Simulation summary

| Crystal | Case | Method | Remark | Estimated asymptotic outward kinetic energy of F for an initial recoil energy of 16.88 eV [eV] |
|---|---|---|---|---|
| rearranged form of bare monoclinic HfO2(001), then modified (O replaced by 2 F: 8.5 per nm²) | recoil ejection of F from the surface, kick along the outward normal to the F atom, which has 3 F-Hf bonds to the surface and lies 2.54 Å below the highest atom, 1.06 nm² cell at 0 K | r²SCAN molecular dynamics | not checked against measurements | 0.03 |